D03 trimanganese silicide, arsenic dopant on a silicon site, 1 in 8 by r²SCAN (remark: doubtful: the cells may be in different spin or electronic states, so their differences needn't come from the stated change) -> lattice constant a 5.649 Å, mean distance from the doped site to its 8 nearest neighbours 2.452 Å, change in volume per atom 4.337 %
PtSSe [P-3m1] by r²SCAN+D3(BJ) -> lattice constant a 3.635 Å, lattice constant c 10.41 Å
MnCu2Ga [Fm-3m], vanadium dopant on a manganese site, 1 in 8 by GGA-PBEsol -> lattice constant a 5.850 Å, mean distance from the doped site to its 8 nearest neighbours 2.564 Å, change in volume per atom 0.336 %
SiS2 (silicon disulfide) [P21/c] by r²SCAN+D3(BJ) -> lattice constant a 6.194 Å, lattice constant b 7.798 Å, lattice constant c 5.842 Å
WPt2Ge3 [Pmc21] by r²SCAN -> lattice constant a 3.627 Å, lattice constant b 9.375 Å, lattice constant c 5.625 Å
BeHg3S4 [I-42m], silver dopant on a mercury site (site 1 of 2), 1 in 24 by r²SCAN -> lattice constant a 5.665 Å, lattice constant c 11.12 Å, mean distance from the doped site to its 4 nearest neighbours 2.533 Å, change in volume per atom -0.419 %
La2NiCu3Si4 [P-4m2], zinc dopant on a copper site (site 1 of 3), 1 in 9 by GGA-PBEsol -> lattice constant a 4.109 Å, lattice constant c 9.748 Å, mean distance from the doped site to its 4 nearest neighbours 2.422 Å, change in volume per atom 0.450 %
Sc2C (discandium carbide) [P-3m1], germanium dopant on a carbon site, 5.56% Ge by r²SCAN -> lattice constant a 3.353 Å, lattice constant c 5.676 Å, mean distance from the doped site to its 6 nearest neighbours 2.547 Å, change in volume per atom 2.096 %
TiSnPtS6 [Cm] by r²SCAN+rVV10 -> lattice constant a 13.28 Å, lattice constant b 3.540 Å, lattice constant c 8.174 Å
Sr2ScBiO6 [R-3] by r²SCAN -> lattice constant a 5.833 Å, lattice constant c 14.09 Å
In3Ga3PAs5 [Cm] by r²SCAN -> lattice constant a 15.37 Å, lattice constant b 4.113 Å, lattice constant c 9.891 Å
NbVMo2B4 [Amm2], aluminum dopant on a boron site (site 1 of 3), 1 in 12 by r²SCAN -> lattice constant a 6.248 Å, lattice constant b 3.195 Å, lattice constant c 8.546 Å, mean distance from the doped site to its 2 nearest neighbours 2.108 Å, change in volume per atom 3.936 %